We ran r²SCAN+D3(BJ) on SiF4 [C2/c] and found that its density is 2.547 g/cm³, its mean distance to the nearest neighbour is 1.561 Å, its lattice constant a is 8.799 Å, its lattice constant b is 4.236 Å, its lattice constant c is 8.172 Å and its β of the conventional cell is 117.0 °. Experiment gives SiF4 (I-43m) a density of 2.18 g/cm³.
When Zr2Pt2GaBi [I-42d] is calculated with r²SCAN+D3(BJ)-ATM, the calculated band gap is 1.1 eV.
When Au2CdZn [P4/mmm] (relaxed from P4/mmm) is calculated with PET-OMat-S (machine-learned potential), the volume is 18 Å³ per atom.
We ran DFT-PBEsol on Zr2MoGa2 [P4/mbm] and found that its energy of formation is -0.5 eV per atom.